With transition-state theory on r2SCAN+rVV10, we obtain for the reaction Hf-O + NH3 → Hf-NH2 + H-O of one molecule with one Hf-O bond in amorphous phase of HfAl2O5 (at one representative 2.12 Å Hf–O bond, attacked Hf coordinated by 6 O, leaving O by 2 Al and 1 Hf at 117° and 132° to that bond) (remark: not checked against measurements; a learned potential made the glass; other bonds change too; includes the molecule's move from another atom, where it may react more easily; the attacked bond doesn't fully break; no tunnelling or back reaction) a log10 of the prefactor in s⁻¹ (including the zero-point term, 25 °C) of 14.2, a log10 of the prefactor in s⁻¹ (including the zero-point term, 400 °C) of 13.6 and a log10 of the prefactor in s⁻¹ (including the zero-point term, 900 °C) of 13.5. With r2SCAN ΔSCF on r2SCAN+rVV10 geometries, we obtain for a surface Hf atom (bonded to 6 O, and to F of the adsorbate; 1.0 Å below the adsorbate-free surface's top heavy atom; Hf-O 2.00 to 2.36 Å, Hf-adsorbate F 1.97 Å) beside reacted NF3 (split into NO (with O from the slab, on O) and 3 × F (on Hf)) on hydroxylated m-HfO2(001) at a bridging OH coverage of 7.6 nm⁻² (adsorbate coverage of 0.95 per nm²) (remark: its lab check passed, but had no case like this; its calibration, in a metal, may not carry over; other products may be lower; less sure for a transition metal in a compound) a core-level Hf 4f7/2 binding energy (from the vacuum level of the adsorbate-free surface, calibrated to one measured line) of 21.28 eV. Calculations on CHCHCCH on the (100) surface of iridium with RPBE//rev-vdW-DF2 (remark: the same calculation in rev-vdW-DF2 missed its lab check) yield a formation energy (against CH4(g) and H2(g)) of 4.22 eV. Calculations on the magnesium–vacancy complex (Mg_{Zn}–V_{O}) in ZnO (net magnetization 0 μB (q = +2), 1 μB (q = +1)) with r²SCAN (remark: one charge is never the lowest (negative U); the pair isn't bound at some charges) yield a mass-weighted displacement ΔQ between the charge states (+2/+1) of 6.50 amu^½ Å and a largest displacement of an atom between the charge states (+2/+1) of 0.50 Å.